Computed values

According to r²SCAN+rVV10, monoclinic AuBaSbSe3 in No. 11 has a conduction-band effective mass of 0.33 mₑ.

At the r²SCAN level, triclinic HgO8RuS2 in No. 2 shows a conduction-band effective mass of 7.20 mₑ.

At the r²SCAN level, tetragonal AgCuIn2S4 in No. 82 shows a conduction-band effective mass of 0.11 mₑ.

At the r²SCAN level, BaMgSiO4 in P63 shows a conduction-band effective mass of 0.49 mₑ.